Computed values

With DFT (PBEsol), we obtain for Al_Ge (site 3 of 3) in monoclinic Si3Ge3N8 (No. 6) (Al doping level: 16.7%) (remark: doubtful) a net magnetic moment of the simulation cell (spin only) of 0.050 Bohr magnetons and a largest local magnetic moment (spin contribution) of 0.100 Bohr magnetons.